- orthorhombic CuPS(010) surface [Pnma], 8.8 Å film: PBEsol+D3 (remark: doubtful: it includes the strain energy of another functional's geometry) surface energy 0.8 J/m²
- orthorhombic Al3ZnPd4La2 [C222], Y atom occupying a La lattice site, 1 in 8: HSE06 (remark: doubtful: it relaxed to a cell whose proportions differ from the given one's by over 8%) density of states within about 0.4 eV of the Fermi level 0.444 states/eV per atom
- hexagonal Rh6SrGeAs3 [P-6m2], neutral antisite As on the Rh sublattice (12-fold site), 33-atom cell: revTPSS density of states within about 0.4 eV of the Fermi level 0.474 states/eV per atom
- trigonal Ni2CoFe(11-20) surface [P-3m1], 7.4 Å film: PBEsol magnetic moment 1.4 μB per atom